Relaxed structures from a DFT study of the aqueous cleavage of the Si-O bond of Si(NH2)2(OH)-OSiH3 (a cluster model of silicon oxynitride) by water (helped by H3PO4); 3 further explicit waters

They can include metastable forms and fragments. Learned potentials proposed many of the starting structures.

An intermediate (19 H, 2 N, 10 O, 1 P and 2 Si atoms, singlet), relaxed in B3LYP-D4 in a continuum of water:
34
pbc="F F F"
N -0.82 -2.107 1.238
Si -0.722 -0.177 0.966
N -0.456 1.735 0.629
O -1.765 0.117 2.317
O 0.67 -0.149 2.058
Si 0.75 0.22 3.658
O 0.505 2.279 -2.581
O 2.683 -0.773 0.539
P 1.864 -0.406 -0.763
O 0.37 -0.528 -0.412
O 2.183 1.125 -0.986
O 2.262 -1.258 -1.918
O -1.454 0.447 -2.799
O -2.003 -0.231 -0.217
O 0.231 -1.563 -3.755
H 0.106 -2.539 1.3
H -1.317 -2.338 2.102
H -0.914 2.305 1.345
H -0.847 2.017 -0.274
H 0.845 2.433 -3.476
H 0.016 -0.75 4.507
H 2.19 0.151 4.024
H 0.268 1.593 3.95
H 1.563 1.59 -1.652
H 2.085 -0.57 1.323
H 0.531 2.007 0.619
H -0.119 -2.462 -3.665
H -1.317 -2.57 0.473
H -0.246 1.626 -2.689
H -0.925 -0.309 -3.143
H -1.679 0.197 -1.867
H -2.902 -0.136 0.123
H 0.977 -1.512 -3.109
H -2.616 0.536 2.134
